First-principles data

With r2SCAN+D4, we obtain for AsTe2 (space group P-3m1) a spin polarisation of the current, negative for the minority spin of 0.00 %, a root-mean-square Fermi velocity of 12.66 10⁵ m/s, a plasma frequency along a of 8.76 eV, a plasma frequency along b of 8.76 eV, a plasma frequency along c of 9.95 eV and a lowest plasma frequency of any direction of 8.76 eV. With r²SCAN, we obtain for BCuSe2(111) (space group P-4m2) a surface energy of 0.30 J/m2. Calculations on CsCuPSe3 (space group P21/c) with r²SCAN yield a density of 4.39 g/cm³, an energy above competing phases of -31 meV/atom and a cohesive energy of 3.23 eV/atom. Calculations on potassium dithionate (K2S2O6) (space group P321) with r²SCAN yield a shear modulus of 10 GPa and a Young's modulus of 24 GPa. Calculations on MgNb2O4 (magnesium niobium oxide) (space group P-3m1) with r2SCAN+rVV10 yield an energy of formation of -2.57 eV/atom. Calculations on NdBiBr (neodymium bismuth bromide) (space group P4/nmm) with r2SCAN+rVV10 yield a spin polarisation of the current, negative for the minority spin of 0.00 %, a root-mean-square Fermi velocity of 6.56 10⁵ m/s, a lowest plasma frequency of any direction of 1.09 eV, a resistivity times mean free path of 22.9 10⁻¹⁶ Ω m², a resistivity times mean free path, along the best axis of 16.2 10⁻¹⁶ Ω m² and a resistivity times mean free path, along the worst axis of 139.5 10⁻¹⁶ Ω m². Calculations on the (11-26) surface of CoAl3 (space group P63/mmc) (no spin) with r²SCAN yield a surface energy of 1.61 J/m2. Calculations on La8Ti3W13O51 (space group P3m1) (wavelength: 633, thickness: 10) with r²SCAN yield a redness a* of 57, a yellowness b* of 6, a chroma C* of 57, a share of sunlight that a flat surface absorbs of 44 %, a transmittance of daylight through a film 10 nm thick of 94 % and a width of the hyperbolic range of photon energy of 0.00 eV. With r2SCAN+rVV10, we obtain for Be4MgSTe4 (space group P3m1) a bulk modulus of 60 GPa. Calculations on SnSi5 (tin silicide) (space group P-3m1) with HSE06 yield a calculated least direct gap of 0.77 eV. With r2SCAN+U+rVV10, we obtain for KCoO2 (potassium cobalt oxide) (space group Pbca) a shear modulus of 28 GPa and a Young's modulus of 72 GPa. With full matrix elements in PBEsol, on HSE06's bands, we obtain for Zn4SiO6 (space group P3) (carriers: electrons) an electron mobility from full matrix elements of 91 cm²/(V s).